| formula | functional | result |
|---|---|---|
| Hg impurity in a 10 nm Ga$_{18}$In$_{18}$N$_{36}$ layer | HSE06 with charge correction | level above the valence edge 0.7598 eV |
| GaN containing strontium as an impurity | VASP (PBE+U) | level above the valence edge 0.9905 eV; DLTS peak temperature 452 K; luminescence energy 1.82 eV; radiative electron capture coefficient 0.101 10⁻¹³ cm³/s |
| Al$_{8}$Ga$_{28}$N$_{36}$ containing magnesium as an impurity | VASP (HSE06 on PBE+U geometries) | level above the valence edge 0.3839 eV; barrier to hole capture 0.000548 eV; log10 of the hole capture coefficient -4.71 cm³/s; DLTS peak temperature 156 K |